learned potential, on a structure that it relaxed and DFT didn't gives a (101̄0)-oriented VLaGe₃ surface in P6₃/mmc a CO adsorption energy from a machine learning potential (structure relaxed with that potential, not DFT) of -0.45 eV.